First-principles data

Within DFT-r2SCAN, LiTlO2 in Pmc21 is found to have a ρ_calc of 7.48 g/cm3. Within DFT-r2SCAN, BaPdPtSb₂ in I4/mmm is found to have a ρ_calc of 9.18 g/cm3, an energy above the convex hull of competing phases of -4 meV atom⁻¹, an E_coh of 4.26 eV atom⁻¹ and a D(EF) of 0.37 per eV per atom.